Computed values

Task: estimate the r2SCAN result for N replacing O, with added F, close to the interface of the a-SiO2/a-InGaZnO4 heterostructure, model no. 2 (3.5 Å into the a-InGaZnO4 from interface 1) (remark: one site in one model; one charge is only metastable; the glass itself may hold the carrier; includes a wider rearrangement of the stack; an unsure charge correction; the same calculation in HSE06 missed its lab check).
Answer: ε(+3/+2) − E_VBM, a-InGaZnO4 1.62 eV